Within PBE+D3(BJ), a sheet of ordered In$_{0.5}$Ga$_{0.5}$S (two layers, turned 180°, S over In) is found to have a lattice constant a of 3.726 Å, a mean distance to the nearest neighbour of 2.446 Å, a height between the outermost atoms of 12.90 Å and a spacing of the two layers' centres of 7.953 Å. A sheet of yttrium indium chloride (YInCl$_2$) (two layers, turned 180°, Cl over Cl) was studied in PBE+D3(BJ), where its lattice constant a equals 3.608 Å, its mean distance to the nearest neighbour equals 2.744 Å, its height between the outermost atoms equals 15.60 Å and its spacing of the two layers' centres equals 9.554 Å. Within GGA-PBEsol, InGa2P3 (P3m1) is found to have a lattice constant a of 3.945 Å, a lattice constant c of 9.708 Å, a density of 4.407 g/cm³, a mean distance to the nearest neighbour of 2.380 Å and a mean distance from In to its 4 nearest neighbours of 2.493 Å. A sheet of Sb2SeTe2 (two layers, turned 180°, Te over Se) was studied in PBE+D3(BJ), where its lattice constant a equals 4.157 Å, its mean distance to the nearest neighbour equals 2.947 Å, its height between the outermost atoms equals 18.19 Å and its spacing of the two layers' centres equals 10.91 Å.